DFT results

## SnFeLaSrO6 (space group No. 7)
HSE results
remark: not the ground state
shear modulus (VRH average): 81.77 GPa
modulus of elasticity (Hill average): 211.3 GPa
maximum site-projected spin moment: 4.179 Bohr magnetons
νH: 0.292
longitudinal wave speed cL in a polycrystal: 6.550 km s⁻¹
transverse sound velocity vt of the polycrystalline aggregate: 3.549 km s⁻¹

## Ba2ScC4 (space group I4/mmm)
SevenNet-l3i5 (machine-learned potential) results
mean atomic volume: 20.8 A^3/atom

## SnNi4 (space group No. 166)
PBEsol+DMFT results
maximum long-time d-shell magnetic moment in the paramagnetic phase: 0.586 Bohr magnetons
largest instantaneous d-electron local moment: 1.056 Bohr magnetons
quasi-particle mass in units of the bare band mass: 3.223

## CClP (space group No. 107), P = 1.5 GPa
r2SCAN+D3(BJ) results
mean atomic volume: 26.4 A^3/atom

## hexagonal FeMnGe, under uniaxial strain of +2% in the [1-100] direction
GGA-PBEsol results
DOS near EF (about ±0.2 eV): 0.756 states/eV per atom
spin polarization near the Fermi level: 1.29 %
maximum site-projected spin moment: 2.213 Bohr magnetons
E(ε) − E(0): 2.894 meV per atom
applied uniaxial stress (σ > 0 for tension): 3.725 GPa

## C2H4Sb4 (space group No. 9)
HSE06+D3 results
calculated minimum vertical band gap: 1.829 eV

## Cu2ZnGeTe4 (space group I-4), +1% uniaxial strain along [001]
optPBE-vdW results
mean atomic volume: 28.7 A^3/atom

## MgHg5S6 (space group R32)
SevenNet-l3i5 (machine-learned potential) results
mean atomic volume: 26.2 A^3/atom

## PbSnAlKO6 (space group No. 146)
LDA results
effective mass of electrons: 0.26 mₑ

## Ni2AuCuIn8 (space group P422)
GGA-PBEsol results
ΔEf: -0.13 eV atom⁻¹

## Cu5Mo (space group No. 189)
HISS results
calculated energy gap: 0.00 eV

## Ni3Ba (space group No. 166), (0001)-plane biaxial strain: -1.5%
GGA-PBEsol results
calculated energy gap: 0.00 eV

## La3Si2C2 (space group I4/mmm)
SevenNet-l3i5 (machine-learned potential) results
remark: without LO-TO splitting
highest phonon wavenumber at q = 0 (without LO–TO splitting): 898 cm⁻¹

## SnAl2Te (space group No. 122), in the unit cell of Al2SnSe
WC results
effective mass of electrons: 0.33 mₑ

## ZnAg2Cl4 (space group No. 39)
GGA-PBEsol results
effective mass of electrons: 0.35 mₑ

## C18H12N2O2 (space group C2), at 6 GPa
rVV10 results
remark: without LO-TO splitting
highest phonon wavenumber at q = 0 (without LO–TO splitting): 3222 cm⁻¹

## Ru5Ni2Si2Ge2 (space group P3m1), on the lattice of Co5Ni2Si2Ge2
revTPSS results
DOS near EF (about ±0.4 eV): 0.651 states/eV per atom

## K2CAs2 (space group No. 12)
optB86b-vdW results
mean atomic volume: 30.5 A^3/atom

## Li2RbTlTe2 (space group No. 99)
r²SCAN results
mean atomic volume: 31.2 A^3/atom

## AlTi5 (space group No. 65), (001)-plane biaxial strain: +0.8%
r²SCAN results
length of lattice vector a: 4.101 Å
cell length b: 12.36 Å
cell length c: 4.014 Å
mass per unit volume: 4.346 g cm⁻³
mean nearest-neighbour distance: 2.867 Å
smallest first-neighbour distance of titanium: 2.867 Å

## ScGe3S6H3 (space group No. 160)
r²SCAN results
effective mass of electrons: 0.69 mₑ

## Pb7S3Se3Te (space group No. 160), (0001)-plane biaxial strain: +1%
vdW-DF results
calculated minimum vertical band gap: 0.615 eV

## 1T-Nb2CS2 (space group P-3m1)
LDA results
DOS near EF (about ±0.2 eV): 0.296 states/eV per atom

## HgCdSTe (space group No. 156), (11-20)-plane biaxial strain: +1%
LDA results
mean atomic volume: 29.3 A^3/atom